When CaRh₆Si₄ in P-6m2 is calculated with r²SCAN, with faces that a learned potential relaxed and DFT didn't, the 5 nm particle formation energy from slabs optimized with a machine learning potential rather than DFT is -0.703 eV per atom.